First-principles data

WC predicts that TaPt<sub>2</sub> (Immm) has a density of states within about 0.2 eV of the Fermi energy of 0.517 states/eV per atom and a Fermi velocity averaged over the Fermi surface of 6.134 10⁵ m/s.

PBEsol+SOC predicts that Fe<sub>6</sub>SbSi (P4/mmm) has a density of states within about 0.2 eV of the Fermi energy of 0.754 states/eV per atom, a largest local spin magnetic moment μ<sub>spin</sub> of 2.638 μB and a magnitude of the largest atomic orbital magnetic moment of 0.061 μB.

PET-OMAD-S (machine-learned potential) predicts that SnSi3O8 (C2/m) has a directionally averaged lattice thermal conductivity κ<sub>L</sub> at 300 K of 18.23 W/m·K and an orientation-averaged phonon thermal conductivity at 300 K for isotopically pure material of 18.75 W/m·K.

Stillinger-Weber (force field) predicts that Hg<sub>3</sub>SSe<sub>2</sub> (Imm2) has an atomic volume of 27 A^3/atom.

GGA-PBEsol predicts that TaCuAl (Imma) has a Θ<sub>D</sub> (elastic) of 449.7 K.

GGA-PBEsol gives Rh<sub>7</sub>Pt (Fm-3m) an atomic volume of 14 A^3/atom.

LDA (VWN) gives YCu<sub>2</sub>Si<sub>2</sub> (I4/mmm) a density of states within about 0.2 eV of the Fermi energy of 0.236 states/eV per atom.

HSE12 predicts that Pt2Mo-type VNi2 (Immm) (-2.4% biaxial strain in the (001) plane) has a density of states within about 0.2 eV of the Fermi energy of 0.480 states/eV per atom, a Fermi velocity averaged over the Fermi surface of 6.097 10⁵ m/s, a strain energy E<sub>s</sub> of 17.96 meV per atom and a mean in-plane stress (negative in compression) of -11.47 GPa.

HSE gives Ba<sub>3</sub>Mg<sub>4</sub>O<sub>7</sub> (Immm) (remark: doubtful: it includes the strain energy of another functional's geometry) a heat of formation of -2.2 eV atom⁻¹.

OFR2 gives CuInSiSe<sub>4</sub> (I-4) a conduction-band effective mass of 0.18 m₀.

GGA-PBEsol gives KMg<sub>4</sub>SbBi<sub>2</sub> (P4/mmm) ([001] axis strained by +2.4%, remaining dimensions unchanged) a strain energy E<sub>s</sub> of 1.931 meV per atom and a uniaxial stress σ (positive in tension) of 0.804 GPa.

r²SCAN predicts that MgRuGe2O6 (C2/m) (remark: without LO-TO splitting) has a highest optical phonon frequency at Γ of 778 cm^-1.

PET-MAD-S 1.6 (machine-learned potential) gives Li<sub>2</sub>CaSiS<sub>4</sub> (I-42m) a shear modulus (VRH average) of 24.33 GPa, a modulus of elasticity (Hill average) of 62.20 GPa, an elastic tensor component C<sub>11</sub> of 91.07 GPa, an elastic tensor component C<sub>12</sub> of 16.54 GPa, an elastic tensor component C<sub>13</sub> of 37.25 GPa and an elastic tensor component C<sub>33</sub> of 58.23 GPa.

GW (G0W0@PBEsol) gives tetragonal CdCsF₄Tl (I4mm, no. 107) (in the CsMgTlF₄ lattice) a calculated direct band gap of 6.109 eV.

GGA-PBEsol predicts that Au3NbSe3Te (R3m) has a Θ<sub>D</sub> (elastic) of 168.3 K.

MACE-MPA-0 (machine-learned potential) predicts that TaAu<sub>3</sub> (P4/nmm) (remark: without LO-TO splitting) has a highest optical phonon frequency at Γ of 118 cm^-1.

GGA-PBEsol predicts that CuCN<sub>2</sub> (Cmcm) (lattice fixed to that of NiCN<sub>2</sub>) has a density of states within about 0.4 eV of the Fermi energy of 0.535 states/eV per atom.

r²SCAN+D3(BJ)-ATM gives ScBiS3 (R3c) a calculated E<sub>g</sub> of 1.9 eV.

GGA-PBEsol predicts that Ni3Ag3O4 (R-3m) (remark: doubtful) has an elastic tensor component C<sub>11</sub> of 79.22 GPa, an elastic tensor component C<sub>12</sub> of 73.24 GPa, an elastic tensor component C<sub>13</sub> of 47.08 GPa, an elastic tensor component C<sub>33</sub> of 87.18 GPa and an elastic tensor component C<sub>44</sub> of 5.70 GPa.

rVV10 gives AuC<sub>2</sub>N<sub>3</sub> (Cmcm) ((001) plane strained biaxially by +2.4%, remaining dimensions unchanged) a strain energy E<sub>s</sub> of 1.882 meV per atom and a mean in-plane stress (negative in compression) of 0.814 GPa.

optB88-vdW predicts that LaIr3Pt2 (P6/mmm) has a density of states within about 0.2 eV of the Fermi energy of 0.865 states/eV per atom.

RPA@r²SCAN gives ZrGaZn<sub>2</sub> (I4/mmm) (remark: doubtful: it includes the strain energy of another functional's geometry) a heat of formation of -0.2 eV atom⁻¹.

HSE gives Sn<sub>2</sub>Cd<sub>2</sub>SSe<sub>3</sub> (R3m) a calculated E<sub>g</sub> of 0.3 eV.

r²SCAN gives BaAu (P6<sub>3</sub>/mmc) a density of states within about 0.4 eV of the Fermi energy of 0.703 states/eV per atom and a maximum zone-centre vibrational frequency of the computational cell of 106.5 cm^-1.

BEEF-vdW gives TiPtSSe<sub>3</sub> (Pm) a lowest optical phonon frequency at Γ (imaginary shown as negative) of 87.16 cm^-1.

GGA-PBEsol gives CdSiAs<sub>2</sub> (P-4m2) (remark: without LO-TO splitting) a highest optical phonon frequency at Γ of 407 cm^-1.

HSE06+D3(BJ) gives HgGaCl<sub>4</sub> (P-1) an atomic volume of 27 A^3/atom.

GGA-PBEsol gives LaCu<sub>2</sub>BiO<sub>2</sub>Se<sub>2</sub> (P4mm) a shear modulus (VRH average) of 33.27 GPa, a modulus of elasticity (Hill average) of 88.35 GPa, an elastic tensor component C<sub>11</sub> of 164.0 GPa, an elastic tensor component C<sub>12</sub> of 57.18 GPa and an elastic tensor component C<sub>13</sub> of 61.73 GPa.

HSE gives KNa3Te2 (P-4m2) a conduction-band effective mass of 0.25 m₀.

r²SCAN predicts that Zn<sub>4</sub>SeS<sub>3</sub>Cl<sub>4</sub> (P1) has a heat of formation of -0.9 eV atom⁻¹.

HSE gives LiZnAsO<sub>4</sub> (I-4) a calculated direct band gap of 5.447 eV and an orientationally averaged effective hole mass (harmonic average) of 3.055 m₀.

GGA-PBEsol predicts that Sr<sub>2</sub>GeO<sub>4</sub> (P2<sub>1</sub>/c) has an atomic volume of 15 A^3/atom.